compound	symmetry	system	method	substitution energy [eV]
TiNb2Cu	#99	vanadium dopant on a titanium site, 1 in every 8 substituted	r²SCAN	0.40